First-principles data

Compound, Space group, Method, Theoretical electronic band gap [eV]
Cl₆CuLiMn, "P4₂nm, No. 102", HSE06, 2.15